initially clean Cu(111) after adsorption of 18.2 Br atoms per nm², reaction HBr(g) → Br(surface) + 1/2 H2(g), 0.66 nm² cell | rev-vdW-DF2//r2SCAN+rVV10 (remark: r2SCAN+rVV10 missed its lab check; a lower structure may exist; a rebuilt layer, which a real surface needn't reach) | ΔE_r averaged over coverage from 0 to this value -0.55 eV
polar orthorhombic (Pca21) Hf0.5Zr0.5O2 with N on 3.12% of the anion sites and compensating vacancies on 1.56% of the O sites, (111) film at 0% biaxial strain, one quasi-random Hf16Zr16O61N2 cell | r2SCAN+rVV10 | ECN of N 3.8 | mean interatomic distance from N to its bonded neighbors 2.131 Å
dissociation of adsorbed C₂H₆ into 2 adsorbed CH₃ on the Al-terminated Ni₂Al₃(101̄1) surface | harmonic transition-state theory on optB88-vdW//rev-vdW-DF2 (remark: the same calculation in rev-vdW-DF2 missed its lab check on barriers) | base-10 logarithm of the forward reaction rate constant in s⁻¹ at 200 °C -9.5 | base-10 logarithm of the forward reaction rate constant in s⁻¹ at 300 °C -5.6 | base-10 logarithm of the forward reaction rate constant in s⁻¹ at 400 °C -2.8 | log10(k_rev/s⁻¹) at 300 °C, per site at unit coverages -13.8 | log10 of the reaction probability per gas-surface collision at 300 °C -17.0
amorphous multicomponent oxide with In, Ga and Zn cations in a mole ratio of 2:1:2, O atom (neighbours Zn at 1.92 Å (which has 4 O), Zn at 1.95 Å (4 O), Zn at 1.96 Å (4 O), In at 2.13 Å (5 O)), defect-free, quenched sample 5 | r2SCAN ΔSCF (remark: not checked against measurements; a learned potential made the glass) | O 1s chemical shift in binding energy, referenced to the average of all O sites in the defect-free film -0.31 eV
Sb2Te3, recoiling Te atom, tetradymite structure, bonded to 6 Sb, 140-atom cell at 0 K, at r2SCAN+rVV10's lattice, kicked along [0.66 -1 0.34 -0.02], 48° from pointing at a bonded neighbour, on a line that passes 0.9 Å from the Te atom 4.2 Å ahead | r2SCAN molecular dynamics | greatest distance of the primary recoil atom from its original site for an initial kinetic energy of 6.91 eV 1.96 Å | greatest distance of the primary recoil atom from its original site for an initial kinetic energy of 9.95 eV 2.55 Å | greatest distance of the primary recoil atom from its original site for an initial kinetic energy of 11.9 eV 2.88 Å | greatest distance of the primary recoil atom from its original site for an initial kinetic energy of 14.3 eV 3.17 Å | greatest distance of the primary recoil atom from its original site for an initial kinetic energy of 15.7 eV 3.80 Å | greatest distance of the primary recoil atom from its original site for an initial kinetic energy of 17.2 eV 3.68 Å
GaN, Os_Ga, charge +2, spin 1/2, about Cs symmetry, nucleus: Ga with 4 N at 1.92 to 2.03 Å, 3.29 Å from the atom with the most spin, mean of 2 alike | r2SCAN on HSE06 geometries (remark: the isotropic part lacks core polarization; in a test radical the isotropic part was over 25% off the all-electron value) | isotropic hf interaction constant a of ⁶⁹Ga 36.5 MHz | dipolar hyperfine coupling T(⁶⁹Ga) (A∥ = A_iso + 2T) 4.76 MHz
short-circuited TiN(111)/Pca2_1-Hf₀.₅Zr₀.₅O₂(001)/TiN(111) heterostructure with each electrode terminated by its Ti plane, 8 cation planes thick, ordered alloy, rock-salt TiN strained to fit the film, abrupt single-domain model, polarization counted from cubic fluorite, with W in place of all the outermost cations and 1 O added for each outermost cation at its top interface, polarized toward the top interface | HSE06 band edges on the r2SCAN+rVV10 line-up (remark: this method missed its lab check; sensitive to spin) | electron SBH at the interface on the tail side of the polarization vector 1.50 eV | n-type SBH (polarization into the interface) 2.67 eV | hole Schottky barrier height with polarization pointing away from the interface 4.33 eV | hole SBH at the interface on the head side of the polarization vector 3.15 eV
pristine palladium (111) substrate, N atom (in NH2; bonded to 2 H, and to 2 Pd of the surface) of the adsorbed product of the step NH3 → NH2* + H* (NH3 dissociates at a bond to H), coverage 0.95 per nm² | PBEsol ΔSCF on r2SCAN+rVV10 geometries (remark: the product may have lower forms) | E_B(N 1s) (E_F = 0, calibrated to one experimental line) 397.88 eV